First-principles data

* monoclinic Cd2PCl2 [C2/m]: HSE06 calculated electronic band gap 2.80 eV
* MgB2GeO6 [R-3], +1.5% biaxial strain in the (11-20) plane: LDA mean atomic volume 8.7 Å^3/atom
* monoclinic SiSe2F5 [C2/m], +2.25% [100]/[010] shear strain: r2SCAN+D3(BJ) (remark: without LO-TO splitting) maximum zone-center phonon frequency (no LO-TO splitting) 829 1/cm
* orthorhombic Co4CuAgAl2 [Cmmm], +4.5% (001) biaxial strain: mBEEF magnetic moment per atom 0.77 μB/atom
* rhombohedral SrVF6 [R-3m]: PBEsol E_form -3.27 eV per atom
* orthorhombic Sr2IrPtN2 [Pmmm]: PBEsol mean atomic volume 18.2 Å^3/atom
* monoclinic ordered YInSe2.5S0.5 [Cm], uniaxial [001] strain of -4.5%: r2SCAN+D3(BJ)-ATM mean atomic volume 27.8 Å^3/atom
* orthorhombic La6Al3Zn2Cd [Cmmm]: PBEsol speed of sound (longitudinal, polycrystalline) 3.701 km s⁻¹, polycrystalline shear wave velocity 1.992 km s⁻¹, elastic-constant Debye temperature TD 222.6 K
* orthorhombic Li3Ti3Ir3Sn2Si [Imm2]: r2SCAN+D3(BJ)-ATM maximum phonon frequency at Γ (simulation cell) 473.4 1/cm, mixing enthalpy with respect to F-43m LiTiIrSn and F-43m LiTiIrSi 7.312 meV/atom
* trigonal GaAl3AsBi3 [P3m1]: r2SCAN calculated electronic band gap 0.00 eV
* orthorhombic CsHg2InSe4 [I222]: r2SCAN (remark: doubtful) harmonic average of the effective mass of holes over crystal directions 1.436 m0
* cubic PdV [Pm-3m]: r2SCAN+rVV10 magnetic moment per atom 1.34 μB/atom
* triclinic ordered BaAs0.25P2.75 [P1]: HSE06 calculated direct band gap 2.194 eV
* monoclinic CdGeAsSb [Cc], +1% (100) biaxial strain: PBE0-1/3 E_strained − E_unstrained 2.184 meV/atom, average in-plane stress (σxx + σyy)/2 (tensile > 0) 1.234 GPa
* orthorhombic Sc2AgGa3 [Pmm2], P = 12 GPa: r2SCAN average DOS within approximately ±0.2 eV of the Fermi level 0.488 states/eV per atom
* Zn2Ga2O5 [R3m], +3% biaxial strain in the (10-10) plane: MACE-MPA-0 (machine-learned potential) lowest zone-centre optic mode frequency (negative when imaginary) 48.93 1/cm